First-principles data

Within rev-vdW-DF2, SiH3OC(CH3)(CHC(CH3)(O)) adsorbed on Mo(321) (remark: a lower, chelated state may have been missed; some starts fell apart, so it may be short-lived) is found to have an intra-adsorbate O–Si bond length of 1.71 Å and a d_max(Si-H) within the adsorbate of 1.74 Å.
SiI2OC(CH3)(CHC(CH3)(O)) adsorbed on Ru/Si-terminated CsCl-type RuSi(110) was studied in rev-vdW-DF2, where its intra-adsorbate O–Si bond length equals 1.70 Å and its d_max(Si-I) within the adsorbate equals 2.64 Å.